* Ti3Co2Ga3 (P-62m): BEEF-vdW density of states within about 0.2 eV of the Fermi level 0.551 states/eV per atom
* rutile-type RuO2, -2.25% isotropic strain within the (001) plane: WC density of states within about 0.2 eV of the Fermi level 0.543 states/eV per atom
* Y2PdRh (P4/mmm): DFT-PBEsol density of states within about 0.2 eV of the Fermi level 0.608 states/eV per atom, mean Fermi velocity 5.216 10⁵ m/s, shear modulus (Hill average) 34.58 GPa, Young's modulus (Hill average) 93.81 GPa, elastic constant C11 149.8 GPa, elastic constant C12 91.49 GPa
* Ti4Pt (R-3m): v2-sregTM density of states within about 0.2 eV of the Fermi level 1.321 states/eV per atom
* BaPdHgGa (R3m): DFT-r2SCAN density of states within about 0.2 eV of the Fermi level 0.526 states/eV per atom, mean Fermi velocity 5.464 10⁵ m/s
* Sc2TiAl (Fm-3m): DFT-PBEsol density of states within about 0.2 eV of the Fermi level 1.078 states/eV per atom, mean Fermi velocity 2.637 10⁵ m/s, spin polarisation near the Fermi level 44.29 %, shear modulus (Hill average) 35.53 GPa, Young's modulus (Hill average) 92.72 GPa, elastic constant C11 96.90 GPa
* BaSrAuGe (R3m), constrained to the BaSrCuGe lattice: DFT-PBEsol density of states within about 0.2 eV of the Fermi level 0.728 states/eV per atom, mean Fermi velocity 3.252 10⁵ m/s, Drude plasma energy (mean over directions) 2.933 eV, Drude plasma energy (in the basal plane) 3.381 eV, Drude plasma energy (along c) 1.712 eV, resistivity times mean free path, ρλ (mean over directions) 24.34 10⁻¹⁶ Ω m²
* Ag2Al3 (I4/mmm), constrained to the Ru2Al3 lattice: DFT-PBEsol density of states within about 0.2 eV of the Fermi level 0.406 states/eV per atom, Drude plasma energy (mean over directions) 8.197 eV, Drude plasma energy (in the basal plane) 8.747 eV, Drude plasma energy (along c) 6.970 eV, resistivity times mean free path, ρλ (mean over directions) 7.162 10⁻¹⁶ Ω m², resistivity times mean free path, ρλ (in the basal plane) 6.557 10⁻¹⁶ Ω m²
* MnPt8 (I4/mmm), applied [100]–[001] shear of +6.75%: DFT-HSE06 density of states within about 0.2 eV of the Fermi level 0.571 states/eV per atom, spin polarisation near the Fermi level 2.49 %, largest spin moment on one atom 4.315 μB
* Mo3IrCuAl3 (P3m1): DFT-HSE06 (remark: doubtful: the average over energy may be far from the value at the Fermi level itself, and can even change the other way) density of states within about 0.2 eV of the Fermi level 0.318 states/eV per atom
* CaLa2PtN (P4/mmm): DFT-PBEsol density of states within about 0.2 eV of the Fermi level 0.853 states/eV per atom
* IrNiGe2 (Pmc21): DFT-r2SCAN density of states within about 0.2 eV of the Fermi level 0.287 states/eV per atom
* Nb2Pd (Fmmm), +1% isotropic strain within the (100) plane: DFT-HSE06 density of states within about 0.2 eV of the Fermi level 0.555 states/eV per atom, mean Fermi velocity 6.247 10⁵ m/s, energy relative to the unstrained cell 1.696 meV/atom, mean in-plane stress, positive in tension 1.633 GPa
* VW (Fd-3m): DFT-PBEsol density of states within about 0.2 eV of the Fermi level 0.882 states/eV per atom, mean Fermi velocity 5.211 10⁵ m/s, shear modulus (Hill average) 73.02 GPa, Young's modulus (Hill average) 200.3 GPa, elastic constant C11 393.4 GPa, elastic constant C12 193.9 GPa
* CaFeO2 (P4/mmm): WC density of states within about 0.2 eV of the Fermi level 0.464 states/eV per atom, mean Fermi velocity 3.565 10⁵ m/s, spin polarisation near the Fermi level -61.65 %, largest spin moment on one atom 2.722 μB
* Ag4Pd4Ge (I4/mmm): WC density of states within about 0.2 eV of the Fermi level 0.399 states/eV per atom